Simulation summary

HSE run on rutile TiO₂ [P4₂/mnm, tetragonal], Os atom occupying a Ti lattice site, charge +3, spin 1/2, about D2h symmetry, nucleus: Ti with 6 O at 1.91 to 2.09 Å, 3.64 Å from the atom with the most spin, mean of 4 alike (remark: not checked against measurements; the sign means little, as η is near 1) finished: quadrupole coupling eQVzz/h of ⁴⁷Ti = -24.0 MHz, field-gradient asymmetry η = 0.92
r2SCAN on HSE06 geometries run on tetragonal SrTiO3 [I4/mcm], Co on Ti's site, charge -1, spin 2, about C1 symmetry, nucleus: Ti with 6 O at 1.87 to 2.06 Å, 3.88 Å from the atom with the most spin (remark: not checked against measurements; the ground state is unsure; some of the distortion may be the host's own; the sign means little, as η is near 1) finished: quadrupole coupling eQVzz/h of ⁴⁷Ti = -5.11 MHz
PBEsol on HSE06 geometries run on tetragonal HfSiO₄ [I4₁/amd, tetragonal], complex formed by a Ti atom occupying a Hf lattice site and an O vacancy, charge +1, spin 1/2, about Cs symmetry, nucleus: Ti with 7 O at 2.02 to 2.50 Å, part of the defect and with the most spin (remark: not checked against measurements) finished: quadrupole coupling eQVzz/h of ⁴⁷Ti = -32.0 MHz
HSE run on HfO2 [Pca21], Ti on Hf's site, charge +2, spin 1, about C1 symmetry, nucleus: Ti with 7 O at 1.91 to 2.25 Å, part of the defect, 2.25 Å from the atom with the most spin (remark: not checked against measurements; a lower, rearranged state exists; the electron may be partly the host's own) finished: quadrupole coupling eQVzz/h of ⁴⁷Ti = 32.7 MHz, field-gradient asymmetry η = 0.12
DD-PBE0 on HSE06 geometries run on monoclinic ZrO₂ [P2₁/c, monoclinic], complex formed by a C atom occupying an O lattice site and a Ti atom occupying a Zr lattice site, charge +1, spin 1/2, on the O site with 3 Zr at a mean 2.09 Å, about C1 symmetry, nucleus: Ti with 1 C at 1.97 Å and 6 O at 1.98 to 2.28 Å, part of the defect, 1.97 Å from the atom with the most spin (remark: not checked against measurements; this charge is never the stable one; the sign means little, as η is near 1) finished: quadrupole coupling eQVzz/h of ⁴⁷Ti = 31.7 MHz